Computed values

rhombohedral GaAlNAs (R3m), Sn-on-Al substitution (Sn_Al), substituted fraction x = 1/7; PET-MAD-S 1.6 (machine-learned potential); ΔE_sub: 1.49 eV
trigonal Nb₄WCN₄ (P3m1), P-on-N substitution (P_N) (site 2 of 4), substituted fraction x = 1/16; PBE (remark: doubtful: it includes the strain energy of another functional's geometry); ΔE_sub: 2.54 eV
argutite (germanium dioxide), Ti-on-Ge substitution (Ti_Ge), substituted fraction x = 1/8; LDA (remark: doubtful: it includes the strain energy of another functional's geometry); ΔE_sub: -4.50 eV
rock-salt RbH (Fm-3m), K substituting for Rb, 1 in 27; PBEsol (remark: doubtful); ΔE_sub: -0.03 eV
monoclinic PZT 50/50 (Pm), N-on-O substitution (N_O) (next to 1 Zr), substituted fraction x = 1/18; SevenNet-l3i5 (machine-learned potential); ΔE_sub: 4.53 eV
rhombohedral Hf₂Zr₂C₃N (R-3m), Bi-on-Hf substitution (Bi_Hf), substituted fraction x = 1/8; LDA (remark: doubtful: it includes the strain energy of another functional's geometry); ΔE_sub: 7.29 eV
W2Mo2S7Se (Cm), Sb substituting for S (site 4 of 7), 1 in 14; r2SCAN (remark: doubtful: it includes the strain energy of another functional's geometry); ΔE_sub: 2.81 eV
ScInGa2O6 (R3), Cd substituting for Ga (site 1 of 2), 1 in 8; PET-OMat-S (machine-learned potential); ΔE_sub: 3.37 eV
Ta2VC3 (C2/m), Ti substituting for Ta, 1 in 10; LDA (remark: doubtful: it includes the strain energy of another functional's geometry); ΔE_sub: -0.82 eV
tetragonal Co₂ZrSi₂ (I4/mmm), Ni-on-Co substitution (Ni_Co), substituted fraction x = 1/10; PET-OMat-S (machine-learned potential); ΔE_sub: 0.07 eV
rhombohedral Au₄SnBi (R3), Pb-on-Bi substitution (Pb_Bi), substituted fraction x = 1/4; PBEsol (remark: doubtful: it includes the strain energy of another functional's geometry); ΔE_sub: 0.00 eV
monoclinic MgZnCl₄ (C2/m), Bi-on-Mg substitution (Bi_Mg), biaxial ε∥ = +1.6% in (100) (parent hex. {0001}), 1/6 substitution; MACE-MPA-0+D3(BJ) (machine-learned potential); ΔE_sub: 3.62 eV
rhombohedral GeSi₉ (R3m), As-on-Si substitution (As_Si) (site 5 of 9), substituted fraction x = 1/36; r2SCAN+rVV10 (remark: doubtful: it includes the strain energy of another functional's geometry); ΔE_sub: 0.42 eV
RuCuAl4 (I422), Ni substituting for Cu, 1 in 4; SevenNet-l3i5 (machine-learned potential); ΔE_sub: -0.75 eV
InCu7O4 (C2/m), N substituting for O (4-fold site), 1 in 12; r2SCAN; ΔE_sub: 2.45 eV
rhombohedral InGaTe₂ (R-3m), Pd-on-In substitution (Pd_In), substituted fraction x = 1/7; PBEsol; ΔE_sub: -0.29 eV
orthorhombic SiGe₇ (Cmm2), P-on-Ge substitution (P_Ge) (site 4 of 4), 1-in-28 doping, with -1% equibiaxial strain parallel to (110); PET-OMat-S (machine-learned potential); ΔE_sub: 0.10 eV
monoclinic Ge₅Si₅C₂ (Pm), Sb-on-Ge substitution (Sb_Ge) (site 2 of 5), substituted fraction x = 1/20; PBEsol (remark: doubtful); ΔE_sub: 0.75 eV
In₂SeS, Te-on-Se substitution (Te_Se) in a sheet, substituted fraction x = 1/9; PET-OMat-S+D3(BJ) (machine-learned potential); ΔE_sub: 0.56 eV
SiGe2N4 (I-42d), Sb substituting for Ge, 1 in 8; PBEsol (remark: doubtful); ΔE_sub: 3.35 eV
cubic LuFe₂ (Fd-3m), Cu-on-Fe substitution (Cu_Fe), substituted fraction x = 1/16; PBEsol; ΔE_sub: 0.30 eV
rhombohedral ZrTa₄C₅ (R-3m), Hf-on-Zr substitution (Hf_Zr), substituted fraction x = 1/4; revTPSS (remark: doubtful: it includes the strain energy of another functional's geometry); ΔE_sub: -0.20 eV
trigonal MgZn₂O₃ (P3m1), Al-on-Zn substitution (Al_Zn) (site 3 of 4), substituted fraction x = 1/12; PET-OMat-S (machine-learned potential); ΔE_sub: -2.66 eV
trigonal TaMoS₂Se₂ (P3m1), P-on-Se substitution (P_Se) (next to 3 Mo), substituted fraction x = 1/8; rVV10; ΔE_sub: 1.13 eV